{"formula": "Cu occupying a Si site at the coincidence-site-lattice Σ5 (310)[001] symmetric tilt boundary in fluorite NiSi2", "case": "substitutional at a Si site 1.2 Å from the GB plane, one solute per 0.92 nm²", "xc": "r2SCAN", "remark": "not checked against measurements", "impurity segregation energy with respect to a substitutional lattice site in bulk NiSi2 (negative if bound) [eV]": 0.42}